[r²SCAN+rVV10] Al on S's site in free-standing monolayer 2H-MoS2: most stable charge with Fermi level in mid gap = 0.00 e
[dielectric-dependent range-separated hybrid r²SCAN] substitutional In on the S site in freestanding 2H-WS₂ monolayer: most stable charge with Fermi level in mid gap = 0.00 e, highest stable charge = 1 e, lowest stable charge = -1 e
[HSE06] Li adatom on a freestanding 2H-WSe₂ monolayer: most stable charge with Fermi level in mid gap = 1 e, highest stable charge = 1 e, lowest stable charge = 0.00 e